Simulation summary

La₃NiWO₆S₃(101̄0) (space group P6₃/m) (top layer 2 O, then La) was studied in r2SCAN, where its work function equals 4.52 eV.